Computed values

| Crystal | Space group | Method | Electric field gradient V_zz at Bi [×10²¹ V/m²] | η_Q(Bi) | Absolute value of the nuclear quadrupole coupling constant of bismuth [MHz] | Highest nuclear quadrupole resonance frequency of bismuth [MHz] |
|---|---|---|---|---|---|---|
| hexagonal Eu5Bi3 | P6_3/mcm, No. 193 | r2SCAN+rVV10 | 16.7 | 0.26 | 171 | 28.3 |